{"formula": "Ge-doped BAs (F-43m, 5.7×10²⁰ cm⁻³, 1.56% of As sites substituted)", "case": "neutral dopants in a periodic supercell, undoped r2SCAN lattice parameters, without SOC", "xc": "TASK on r²SCAN geometries", "remark": "not checked against measurements", "rms hole–impurity matrix element times supercell volume at momentum transfer 0.57 Å⁻¹, 0.35 eV from the band edge [eV Å³]": 34}
{"formula": "heavily carbon-doped AlSb (F-43m, 1.1×10²¹ dopant atoms/cm³ on 6.25% of the antimony sites)", "case": "neutral dopant repeated periodically, cell clamped at the dopant-free r2SCAN+rVV10 lattice, SO coupling ignored", "xc": "r2SCAN", "remark": "not checked against measurements", "rms hole–impurity matrix element times supercell volume at momentum transfer 0.72 Å⁻¹, 0.22 eV from the band edge [eV Å³]": 140}
{"formula": "Be-doped GaSb (F-43m, 5.5×10²⁰ cm⁻³, 3.12% of Ga sites substituted)", "case": "neutral dopant repeated periodically, cell clamped at the dopant-free r2SCAN+rVV10 lattice, SO coupling ignored", "xc": "LAK on r²SCAN geometries", "remark": "not checked against measurements", "rms hole–impurity matrix element times supercell volume at momentum transfer 0.52 Å⁻¹, 0.30 eV from the band edge [eV Å³]": 25}
{"formula": "Si-doped InSb (F-43m, 4.5×10²⁰ cm⁻³, 3.12% of Sb sites substituted)", "case": "neutral dopant repeated periodically, cell clamped at the dopant-free r2SCAN+rVV10 lattice, SO coupling ignored", "xc": "r2SCAN", "remark": "not checked against measurements", "rms hole–impurity matrix element times supercell volume at momentum transfer 0.48 Å⁻¹, 0.25 eV from the band edge [eV Å³]": 30}
{"formula": "Si-doped AlSb (F-43m, 5.4×10²⁰ cm⁻³, 3.12% of Sb sites substituted)", "case": "neutral dopant repeated periodically, cell clamped at the dopant-free r2SCAN+rVV10 lattice, SO coupling ignored", "xc": "LAK on r²SCAN geometries", "remark": "not checked against measurements", "rms hole–impurity matrix element times supercell volume at momentum transfer 0.51 Å⁻¹, 0.21 eV from the band edge [eV Å³]": 29}